HSE06 predicts that Sc incorporated on the Ba sublattice (6-fold site) in palmierite-type Ba3P2O8 (8.33% Sc-doped) (remark: doubtful: the cells may differ in a second way, such as a distortion that only some of them made, so their differences needn't come from the stated change) has a calculated widest gap near the Fermi level of 4.502 eV, a calculated gap between filled and empty levels of 2.357 eV and a largest spin moment on one atom of 0.748 μB.
OFR2 predicts that Mg incorporated on the Zn sublattice in ZnO [I4cm, no. 108] (on 1 of 16 sublattice sites) has a calculated widest gap near the Fermi level of 1.009 eV and a calculated gap between filled and empty levels of 1.009 eV. In the lab, undoped ZnO (P63mc) shows a band gap of 3.3 eV (298 K).
vdW-DF-cx gives Fe incorporated on the Mn sublattice in Mg5MnS6 [C2/m, no. 12] (on 1 of 4 sublattice sites) (remark: doubtful) a calculated widest gap near the Fermi level of 0.561 eV.
HSE06 gives pyrite-type GeN2 [Pa-3, no. 205] a calculated widest gap near the Fermi level of 3.878 eV and a calculated gap between filled and empty levels of 3.878 eV.